rev-vdW-DF2 run on Mo adatom on a freestanding 2H-WS₂ monolayer finished: stable charge state at midgap Fermi level = 1 e
rev-vdW-DF2 run on Cu on Se's site in free-standing monolayer 2H-WSe2 finished: stable charge state at midgap Fermi level = 0.00 e
dielectric-dependent range-separated hybrid r²SCAN run on a vacancy of Te in free-standing monolayer 2H-MoTe2 finished: stable charge state at midgap Fermi level = 0.00 e, upper end of the range of stable charges = 0.00 e, minimum stable defect charge q_min = -1 e
HSE06 hybrid DFT run on O2 on S's site in free-standing monolayer 2H-MoS2 finished: stable charge state at midgap Fermi level = 0.00 e, sole thermodynamically stable charge = 0.00 e